Ge(111), with one H on each top Ge atom, after replacing 0.8 H per nm² by F, removal of one surface atom as GeF(g), 1.25 nm² cell
functional: r²SCAN+rVV10
remark: not checked against measurements; an upper bound
ΔE_removal at the most favorable site found, with any ligands drawn from the surface: 4.91 eV